Within r2SCAN with semicore states, an In atom (bonded to 5 O at 2.05 to 2.21 Å) in amorphous InGaZnO4 (melt-quench model no. 4, without defects) (remark: such values missed their lab check, which had only other elements; a learned potential made the glass) is found to have a quadrupole coupling C_Q of ¹¹⁵In of 244 MHz.
A vacant Si site (VSi) in 4H-carborundum (hexagonal Si site, spin moment 2 μB in charge state 0 and 3 μB in charge state -1, metastable in charge state 0) was studied in HSE06 hybrid DFT (remark: may be a broken-symmetry spin state; such values missed their lab check), where its emission width at 0 K (electron capture at charge 0) equals 0.32 eV and its emission width at 0 K (hole capture at charge -1) equals 0.32 eV.
The reaction SiH2Cl2(g) → SiH2Cl* + Cl* (dissociative adsorption; SiH2Cl goes to the Si atom and Cl to the Ga atom) at the two atoms of one dimer (bare Si and bare Ga) on otherwise H-covered Si(001) with a (2×1) reconstruction (A = 2.36 nm² per surface cell) was studied in transition-state theory on rev-vdW-DF2//r2SCAN+rVV10 (remark: r2SCAN+rVV10 missed its lab check on barriers), where its log10 of the rate constant of crossing the barrier in s⁻¹ (from the adsorbed state, 800 °C) equals 10.5 and its log10 of the rate constant of crossing the barrier in s⁻¹ (from the adsorbed state, 1000 °C) equals 10.8.
An ordered monolayer of the carboxylic acid C11H5F17O2 (R-COOH → RCOO* + ½ H2, R = 1H,1H,2H,2H-perfluorodecyl) on pristine Mo(110) (areal density 3.58 nm⁻², 1-molecule supercell) was studied in r2SCAN+rVV10 on rev-vdW-DF2 geometries (remark: this kind of calculation missed its lab check; such changes were mostly too negative; a carboxylate has bent over, and binds through its carbon too), where its change in work function on coating equals 0.70 eV.
A Ga atom (neighbours O at 1.82, 1.87 and 1.88 Å; nearest metal Zn at 2.85 Å; 1.79 Å from the defect) with the most spin in its sphere at an O vacancy (charge +1; the missing O was bonded to 1 Ga and 2 Zn; nearest metals Zn at 1.4 Å, Ga at 1.8 Å, Zn at 3.0 Å, Zn at 3.3 Å and Ga at 3.4 Å) in amorphous Ga-Zn-O with Ga:Zn = 1:2 was studied in r2SCAN meta-GGA (remark: not checked against measurements; a learned potential made the glass; this method's Ga and In couplings were 30 to 70% too small in two measured radicals; the isotropic part lacks core polarization; this form is never the stable one in HSE06), where its isotropic ⁶⁹Ga hyperfine coupling equals 1884 MHz, its principal ⁶⁹Ga hyperfine value (smallest in size) equals 1813 MHz, its principal ⁶⁹Ga hyperfine value (middle in size) equals 1814 MHz and its principal ⁶⁹Ga hyperfine value (largest in size) equals 2025 MHz.
The reaction AsH3(g) → AsH2* + H* (dissociative adsorption; AsH2 goes to the Si atom and H to the Sn atom) at the two atoms of one dimer (bare Si and bare Sn) on clean Si(001)-(2×1) (A = 2.36 nm² per surface cell) was studied in transition-state theory on RPBE//r2SCAN+rVV10 (remark: r2SCAN+rVV10 missed its lab check on barriers; a lower path may exist), where its log10 of the rate constant of crossing the barrier in s⁻¹ (from the adsorbed state, 800 °C) equals 8.8 and its log10 of the rate constant of crossing the barrier in s⁻¹ (from the adsorbed state, 1000 °C) equals 9.4.
a freestanding (011)-oriented Hf0.5Zr0.5O2 thin film 6 cation layers thick, cut from the ferroelectric orthorhombic Pca2_1 phase (polar along c, Hf and Zr ordered in alternate layers, positive face carrying 1 extra OH⁻ and negative face 1 extra H⁺ per 37 Å²) was studied in one-shot HSE06 on r2SCAN+rVV10 orbitals and geometries (remark: this method missed its lab check; sensitive to the arrangement of H; the k-mesh can miss a band edge), where its ionisation energy (from the bulk band edge, polarization's positive face) equals 8.05 eV and its ionisation energy (from the bulk band edge, polarization's negative face) equals 6.94 eV.
The reaction H2O(g) → OH* + H* (dissociative adsorption) at the two atoms of one dimer (bare Si and bare Si) on otherwise H-covered Si(001) with a (2×1) reconstruction (A = 2.36 nm² per surface cell) was studied in HSE06-D3(BJ)//r2SCAN+rVV10 with a CCSD(T) cluster correction (remark: not checked against measurements), where its adsorption energy before reaction (negative if bound) equals -0.67 eV and its reaction energy (from the separated reactants to the product) equals -2.71 eV.